Computed values

Hf2Al3 in Fdd2, (100) surface, 9.5 Å film by LDA -> work function 4.15 eV